DFT results

Q: What does TASK give for Zn substituting for Mo (site 2 of 2) in β′-MoO3 (P21/c) (1 in 8)?
A: The total magnetization of the cell is 4 μB and the maximum local spin moment is 1.376 μB.

Task: estimate the DFT (r2SCAN) result for a neutral vanadium-on-Nb antisite in Pd₉VNb₂ (#123) (calculated in a cell of 24 atoms) (remark: doubtful: the run may have ended in a false, metastable or unconverged electronic or spin state).
Answer: total magnetization of the cell 6.856 μB and maximum local spin moment 2.202 μB

Q: What does TASK give for an Al dopant on a Mn site (AlMn) in orthorhombic Mn₂Ca₃O₇ (#36) (with 25% aluminum) (remark: not the ground state)?
A: The total magnetization of the cell is 8 μB and the maximum local spin moment is 2.993 μB.

Task: estimate the r²SCAN+rVV10 result for a neutral vacant H site (VH) (1-fold site) in PtSr₂H₄ (#139) (calculated in a cell of 35 atoms).
Answer: total magnetization of the cell 1 μB and maximum local spin moment 0.097 μB

Task: estimate the vdW-DF result for an I dopant on a S site (IS) (site 2 of 2) in rhombohedral MoS₂ (sublattice concentration 1/32).
Answer: total magnetization of the cell 0.995 μB and maximum local spin moment 0.193 μB

Q: What does optPBE-vdW give for a P dopant on an O site (PO) (site 4 of 4) in RbSO₄F (#2) (sublattice concentration 1/16)?
A: The total magnetization of the cell is 1 μB and the maximum local spin moment is 0.391 μB.

Q: What does AM05 give for Sn substituting for In in Ag2BiInS4 (Pmn21) (1 in 4) (remark: doubtful: the moment doesn't fit the electron count, so bands are partly filled on this k-mesh)?
A: The total magnetization of the cell is 0.561 μB and the maximum local spin moment is 0.096 μB.

Task: estimate the TASK result for a Dy dopant on a Gd site (DyGd) in AlGdO₃ perovskite (with 25% dysprosium).
Answer: total magnetization of the cell 26 μB and maximum local spin moment 6.752 μB

Task: estimate the DFT (PBEsol) result for an In dopant on a Zn site (InZn) (next to 2 S and 2 Se) in Zn₃Cd₂S₂Se₃ (#44) (sublattice concentration 1/9) (remark: doubtful: the moment doesn't fit the electron count, so bands are partly filled on this k-mesh).
Answer: total magnetization of the cell 0.733 μB and maximum local spin moment 0.149 μB

Task: estimate the DFT-LDA result for an Au dopant on a Pb site (AuPb) (site 3 of 3) in SnHf₂Pb₃O₉ (#156) (sublattice concentration 1/9).
Answer: total magnetization of the cell 1 μB and maximum local spin moment 0.399 μB

Task: estimate the rVV10+U result for a Pa dopant on a U site (PaU) in AgUBa₃S₆ (#167) (sublattice concentration 1/4).
Answer: total magnetization of the cell 3 μB and maximum local spin moment 1.325 μB

Task: estimate the DFT (r2SCAN) result for a neutral vacant F site (VF) in AlSeO₄F (#2) (calculated in a cell of 28 atoms).
Answer: total magnetization of the cell 1 μB